Relaxed structures from a DFT study of these cases:
- a 2-atom In cluster on α-cristobalite SiO2(101) with 2.4 OSiMe3 and 2.4 OH per nm²
- a single In adatom on α-cristobalite SiO2(101) with 2.4 OSiMe3 and 2.4 OH per nm²
- a 3-atom In cluster on α-cristobalite SiO2(101) with 2.4 OSiMe3 and 2.4 OH per nm²
- a 4-atom In cluster on α-cristobalite SiO2(101) with 2.4 OSiMe3 and 2.4 OH per nm²
- a 5-atom In cluster on α-cristobalite SiO2(101) with 2.4 OSiMe3 and 2.4 OH per nm²
- a 6-atom In cluster on α-cristobalite SiO2(101) with 2.4 OSiMe3 and 2.4 OH per nm²

They can include metastable forms and reference structures, such as a clean host or a free molecule. Learned potentials proposed many of the starting structures, and made any amorphous part.

A slab (C12H48In6O64Si36), relaxed in rev-vdW-DF2 with the first 40 atoms held:
166
Lattice="12.8567 0 0 -2.0524 12.6918 0 0 0 30.6" pbc="T T F"
H 7.08 2.814 2
H 3.353 5.987 2
H -0.375 9.16 2
H 8.755 12.333 2
H 1.73 0.184 2.474
H 10.859 3.357 2.474
H 7.132 6.53 2.474
H 3.405 9.703 2.474
O 5.86 1.102 3.332
O 2.133 4.275 3.332
O 11.262 7.448 3.332
O 7.535 10.621 3.332
Si 6.589 2.542 3.355
Si 2.862 5.715 3.355
Si -0.866 8.888 3.355
Si 8.264 12.061 3.355
Si 2.254 0.294 3.843
O 9.266 0.518 3.774
Si 11.383 3.467 3.843
O 5.539 3.691 3.774
Si 7.656 6.64 3.843
O 1.812 6.864 3.774
Si 3.929 9.813 3.843
O 10.942 10.037 3.774
O 0 2.816 3.898
O 9.129 5.989 3.898
O 5.402 9.162 3.898
O 1.675 12.335 3.898
Si 5.232 0.017 4.345
O 2.383 1.84 4.29
Si 1.505 3.19 4.345
O 11.512 5.013 4.29
Si 10.634 6.363 4.345
O 7.785 8.186 4.29
Si 6.907 9.536 4.345
O 4.058 11.358 4.29
O 7.806 2.577 4.414
O 4.078 5.75 4.414
O 0.351 8.923 4.414
O 9.48 12.096 4.414
Si 9.104 1.718 4.854
O 10.418 2.672 4.893
Si 5.378 4.888 4.866
O 6.689 5.846 4.893
Si 1.649 8.066 4.855
O 2.966 9.015 4.892
Si 10.779 11.231 4.874
O -0.766 12.192 4.892
O 5.289 0.64 5.848
O 10.678 7.008 5.839
O 1.51 3.807 5.866
O 6.943 10.153 5.859
O 8.869 1.106 6.334
O 1.404 7.474 6.343
O 5.171 4.277 6.357
O 10.584 10.626 6.372
O 9.606 5.069 7.246
O 2.112 11.4 7.248
Si 4.828 0.192 7.338
O 0.473 1.887 7.333
Si 10.24 6.566 7.338
O 5.874 8.218 7.282
Si 1.105 3.383 7.387
Si 6.499 9.716 7.362
O 11.095 0.526 7.678
O 3.634 6.887 7.652
Si 9.599 1.143 7.781
O 7.382 3.726 7.755
Si 5.868 4.305 7.829
Si 2.141 7.508 7.788
O -0.104 10.054 7.83
O 3.698 1.223 7.883
O 9.108 7.582 7.908
Si -1.615 10.654 7.866
O 5.366 10.733 7.941
O -0.011 4.385 8.031
Si 12.547 0.867 8.336
Si 8.883 4.053 8.296
O 11.521 6.634 8.33
Si 5.094 7.207 8.294
Si 1.404 10.409 8.336
O 6.086 0.253 8.363
O 9.723 2.663 8.361
O 2.401 3.455 8.369
O 5.937 5.823 8.424
O 2.252 9.019 8.398
O 7.749 9.782 8.396
O -1.519 12.176 8.447
O 8.716 0.245 8.793
O 5.001 3.371 8.831
O 1.286 6.592 8.805
Si 3.622 2.506 8.881
Si -0.102 5.752 8.919
Si 8.98 8.855 8.923
O 10.338 9.751 8.867
Si 5.297 12.06 8.887
O 8.912 4.645 9.816
O 4.982 7.806 9.809
O 1.456 11.045 9.841
O 12.424 1.464 9.852
H 4.545 8.668 9.925
H 11.996 2.331 9.958
H 8.473 5.495 9.987
H 1.094 11.938 9.976
O 3.381 1.962 10.386
O 8.713 8.306 10.413
O 5.127 11.658 10.445
O -0.323 5.456 10.497
H 0.069 8.604 10.482
H 7.811 2.139 10.833
H 11.233 8.294 10.926
H 6.085 1.754 11.005
H 3.992 4.92 11.201
H 2.369 6.769 11.348
C -0.589 8.235 11.284
H 9.95 0.125 11.363
H 0.952 3.674 11.449
C 7.067 1.661 11.489
H 6.305 9.764 11.451
H 7.061 5.914 11.703
H 5.32 3.908 11.809
Si -0.07 6.515 11.793
Si 5.468 12.568 11.823
Si 3.189 2.649 11.911
C 4.267 4.182 11.971
Si 8.136 8.137 11.975
H 0.816 2.03 12.112
H 5.665 8.26 12.145
H -0.479 8.932 12.13
C 1.375 2.976 12.184
H 8.769 5.688 12.184
C 1.744 6.599 12.237
C 6.488 8.985 12.202
C 7.296 12.496 12.227
C 7.88 6.317 12.321
H 7.047 2.239 12.427
H 7.634 11.496 12.528
H 2.106 5.695 12.742
H 4.195 4.687 12.948
H 1.907 7.448 12.921
H 9.628 9.92 12.872
H 3.373 11.724 12.857
H 3.281 0.415 12.999
H 10.726 5.79 13.005
H 9.568 0.496 13.057
H 4.825 1.277 13.218
C 3.737 1.4 13.188
H 1.213 3.392 13.191
C 11.802 5.825 13.223
H 10.306 8.316 13.229
C 9.373 8.888 13.161
H 6.459 9.449 13.199
C 4.423 11.805 13.175
H 7.558 6.212 13.372
H 4.776 10.794 13.418
H -0.728 4.801 13.458
H -0.911 6.441 14.125
H 4.462 12.415 14.093
H 3.408 1.732 14.186
H 8.924 8.92 14.168
In 5.335 4.508 15.993
In 2.448 5.163 16.054
In 5.767 7.367 16.184
In 2.941 7.985 16.207
In 6.264 10.144 16.72
In 3.371 10.815 16.723

A slab (C12H48In6O64Si36), relaxed in PBEsol with the first 40 atoms held:
166
Lattice="12.8567 0 0 -2.0524 12.6918 0 0 0 30.6" pbc="T T F"
H 7.08 2.814 2
H 3.353 5.987 2
H -0.375 9.16 2
H 8.755 12.333 2
H 1.73 0.184 2.474
H 10.859 3.357 2.474
H 7.132 6.53 2.474
H 3.405 9.703 2.474
O 5.86 1.102 3.332
O 2.133 4.275 3.332
O 11.262 7.448 3.332
O 7.535 10.621 3.332
Si 6.589 2.542 3.355
Si 2.862 5.715 3.355
Si -0.866 8.888 3.355
Si 8.264 12.061 3.355
Si 2.254 0.294 3.843
O 9.266 0.518 3.774
Si 11.383 3.467 3.843
O 5.539 3.691 3.774
Si 7.656 6.64 3.843
O 1.812 6.864 3.774
Si 3.929 9.813 3.843
O 10.942 10.037 3.774
O 0 2.816 3.898
O 9.129 5.989 3.898
O 5.402 9.162 3.898
O 1.675 12.335 3.898
Si 5.232 0.017 4.345
O 2.383 1.84 4.29
Si 1.505 3.19 4.345
O 11.512 5.013 4.29
Si 10.634 6.363 4.345
O 7.785 8.186 4.29
Si 6.907 9.536 4.345
O 4.058 11.358 4.29
O 7.806 2.577 4.414
O 4.078 5.75 4.414
O 0.351 8.923 4.414
O 9.48 12.096 4.414
Si 9.107 1.721 4.847
Si 1.649 8.067 4.849
O 10.417 2.673 4.883
Si 5.38 4.892 4.857
O 6.688 5.847 4.882
O 2.962 9.016 4.883
Si 10.781 11.234 4.868
O -0.768 12.193 4.882
O 10.683 7.002 5.839
O 5.269 0.616 5.857
O 1.521 3.786 5.867
O 6.939 10.161 5.852
O 8.887 1.12 6.331
O 1.407 7.474 6.334
O 5.185 4.298 6.352
O 10.595 10.644 6.371
O 9.665 5.045 7.238
O 5.875 8.225 7.249
Si 10.281 6.542 7.341
O 2.122 11.414 7.321
Si 4.855 0.193 7.369
O 0.541 1.87 7.376
Si 1.157 3.369 7.396
Si 6.516 9.71 7.353
O 3.642 6.894 7.621
O 11.126 0.575 7.659
O 7.407 3.785 7.727
Si 9.622 1.157 7.772
Si 5.892 4.345 7.813
Si 2.152 7.51 7.771
O -0.103 10.074 7.832
O 3.763 1.238 7.948
O 9.148 7.533 7.943
Si -1.616 10.655 7.865
O 0.045 4.371 8.033
O 5.407 10.716 7.98
O 6.15 0.25 8.341
Si 8.904 4.066 8.289
O 11.57 6.611 8.316
Si 5.092 7.23 8.266
Si 12.566 0.873 8.353
O 9.711 2.663 8.373
O 2.463 3.468 8.351
O 5.94 5.856 8.415
O 2.263 9.017 8.367
O 7.788 9.748 8.351
Si 1.4 10.395 8.363
O -1.544 12.16 8.482
O 8.771 0.227 8.778
O 5.057 3.407 8.828
O 1.316 6.597 8.805
Si 3.683 2.547 8.903
Si -0.055 5.737 8.912
Si 9 8.831 8.916
O 10.356 9.724 8.853
Si 5.345 12.063 8.893
O 8.937 4.658 9.802
O 4.967 7.851 9.766
H 4.565 8.735 9.839
O 12.427 1.46 9.869
O 1.446 10.933 9.899
H 12.039 2.347 9.958
H 8.476 5.495 9.983
H 0.842 11.643 10.174
O 3.45 2.088 10.432
O 8.705 8.334 10.416
O -0.28 5.404 10.478
O 5.167 11.692 10.454
H -0.027 8.579 10.662
H 7.828 2.151 10.808
H 11.117 8.143 10.922
H 6.104 1.785 11.069
H 4.016 5.093 11.255
H 9.98 0.17 11.391
H 6.92 5.896 11.438
C -0.735 8.111 11.366
C 7.11 1.686 11.504
H 1.011 3.771 11.537
H 6.34 9.852 11.51
H 2.254 6.898 11.583
Si -0.166 6.403 11.832
Si 5.504 12.597 11.833
Si 3.279 2.793 11.939
H 5.367 4.091 11.85
Si 8.05 8.067 11.93
C 4.307 4.346 12.011
H 5.595 8.32 12.014
H 0.939 2.075 12.052
H 8.578 5.595 12.067
C 7.694 6.248 12.144
C 1.458 3.037 12.225
C 6.452 8.99 12.184
C 7.323 12.503 12.24
H -0.753 8.748 12.27
H 7.143 2.272 12.439
C 1.6 6.565 12.406
H 7.651 11.484 12.493
H 2.011 5.635 12.821
H 10.578 5.576 12.879
H 3.4 11.796 12.856
H 4.221 4.82 13.003
H 9.598 0.456 13.106
H 3.305 0.645 13.147
H 4.95 1.35 13.141
C 11.645 5.597 13.148
H 9.571 9.681 13.066
C 3.883 1.593 13.23
H 7.277 6.112 13.158
H 1.64 7.335 13.197
C 9.272 8.629 13.219
H 6.414 9.354 13.224
C 4.456 11.839 13.177
In -1.579 12.191 13.181
H 1.252 3.356 13.262
H 11.973 4.557 13.304
H 10.188 8.022 13.251
H 4.781 10.81 13.391
In 0.816 10.718 13.796
H 11.749 6.132 14.107
H 4.509 12.417 14.114
H 3.71 2.027 14.232
H 8.8 8.574 14.214
In 10.316 11.585 15.84
In 0.921 1.375 15.981
In -0.131 10.149 16.455
In 1.296 12.661 16.558

A slab (C12H48In6O64Si36), relaxed in rev-vdW-DF2 with the first 40 atoms held:
166
Lattice="12.8567 0 0 -2.0524 12.6918 0 0 0 30.6" pbc="T T F"
H 7.08 2.814 2
H 3.353 5.987 2
H -0.375 9.16 2
H 8.755 12.333 2
H 1.73 0.184 2.474
H 10.859 3.357 2.474
H 7.132 6.53 2.474
H 3.405 9.703 2.474
O 5.86 1.102 3.332
O 2.133 4.275 3.332
O 11.262 7.448 3.332
O 7.535 10.621 3.332
Si 6.589 2.542 3.355
Si 2.862 5.715 3.355
Si -0.866 8.888 3.355
Si 8.264 12.061 3.355
Si 2.254 0.294 3.843
O 9.266 0.518 3.774
Si 11.383 3.467 3.843
O 5.539 3.691 3.774
Si 7.656 6.64 3.843
O 1.812 6.864 3.774
Si 3.929 9.813 3.843
O 10.942 10.037 3.774
O 0 2.816 3.898
O 9.129 5.989 3.898
O 5.402 9.162 3.898
O 1.675 12.335 3.898
Si 5.232 0.017 4.345
O 2.383 1.84 4.29
Si 1.505 3.19 4.345
O 11.512 5.013 4.29
Si 10.634 6.363 4.345
O 7.785 8.186 4.29
Si 6.907 9.536 4.345
O 4.058 11.358 4.29
O 7.806 2.577 4.414
O 4.078 5.75 4.414
O 0.351 8.923 4.414
O 9.48 12.096 4.414
Si 9.106 1.719 4.85
O 10.419 2.672 4.893
Si 5.379 4.889 4.863
O 6.689 5.848 4.892
Si 1.648 8.063 4.857
O 2.964 9.015 4.893
Si 10.78 11.23 4.877
O -0.767 12.192 4.893
O 10.68 7.021 5.835
O 5.265 0.631 5.853
O 1.528 3.803 5.863
O 6.924 10.167 5.856
O 8.876 1.104 6.329
O 1.404 7.455 6.34
O 5.185 4.277 6.354
O 10.591 10.626 6.378
O 9.611 5.076 7.213
O 0.498 1.888 7.349
Si 10.238 6.574 7.332
O 5.824 8.247 7.264
O 2.086 11.423 7.304
Si 4.812 0.211 7.356
Si 1.121 3.39 7.384
Si 6.469 9.737 7.358
O 11.113 0.53 7.67
O 3.623 6.85 7.668
Si 9.617 1.149 7.769
O 7.399 3.737 7.765
Si 5.888 4.324 7.821
Si 2.137 7.495 7.788
O 3.7 1.26 7.903
O 9.101 7.581 7.91
O -0.115 10.039 7.868
Si -1.623 10.648 7.88
O -0.006 4.404 7.981
O 5.354 10.758 7.965
Si 12.56 0.869 8.341
O 9.751 2.672 8.335
Si 8.91 4.062 8.279
O 11.512 6.636 8.335
Si 5.085 7.213 8.283
O 6.093 0.291 8.351
O 2.405 3.488 8.378
O 5.965 5.85 8.397
O 2.279 9.017 8.356
O 7.729 9.785 8.378
Si 1.399 10.39 8.365
O -1.518 12.17 8.464
O 8.731 0.26 8.783
O 5.014 3.408 8.829
O 1.265 6.616 8.827
Si 3.634 2.547 8.893
Si -0.108 5.745 8.904
Si 8.95 8.858 8.92
O 10.311 9.755 8.875
Si 5.295 12.1 8.893
O 8.982 4.664 9.793
O 4.986 7.813 9.8
O 12.424 1.467 9.859
H 4.522 8.66 9.914
O 1.476 10.941 9.899
H 12.001 2.338 9.957
H 8.489 5.479 9.982
H 0.889 11.661 10.188
O 3.409 2.055 10.418
O 8.651 8.326 10.411
O -0.335 5.361 10.459
O 5.122 11.755 10.464
H 7.866 2.239 10.695
H -0.178 8.506 10.666
H 10.971 8.053 10.892
H 6.14 1.9 10.958
H 3.76 5.152 11.007
H 6.708 5.973 11.164
H 9.99 0.273 11.258
H 6.259 9.854 11.336
C 7.141 1.806 11.402
C -0.896 8.04 11.361
H 0.905 3.674 11.453
H 5.208 4.274 11.555
H 2.105 6.883 11.728
Si 7.576 0.026 11.793
C 4.152 4.477 11.785
Si -0.319 6.333 11.841
Si 3.225 2.857 11.882
Si 7.91 8.043 11.889
H 8.218 5.534 12.038
C 7.383 6.249 11.991
H 0.922 2.027 12.102
C 6.408 9.128 12.146
C 7.363 12.621 12.132
C 1.394 3.021 12.188
H 5.498 8.513 12.216
H 7.175 2.425 12.314
H -0.945 8.682 12.256
H 7.699 11.607 12.387
C 1.414 6.546 12.518
H 4.114 5.016 12.745
H 10.41 5.351 12.69
H 6.803 6.129 12.922
H 3.449 12.001 12.914
In -1.606 12.079 12.919
H 9.674 0.586 12.979
H 1.827 5.64 12.978
C 11.438 5.45 13.069
H 6.518 9.685 13.089
H 5.025 1.671 13.172
H 1.188 3.413 13.197
H 9.518 9.443 13.178
C 4.508 12.042 13.21
H 3.462 0.813 13.26
C 3.941 1.812 13.254
H 11.821 4.435 13.254
H 1.387 7.331 13.294
H 9.981 7.731 13.29
C 9.126 8.416 13.257
H 4.818 11.024 13.48
In 0.864 10.687 13.629
H 11.404 5.978 14.035
H 4.588 12.674 14.109
H 3.733 2.303 14.219
H 8.602 8.347 14.225
In 10.234 11.509 15.62
In 0.791 1.372 15.84
In -0.167 10.09 16.301
In 1.223 12.669 16.517
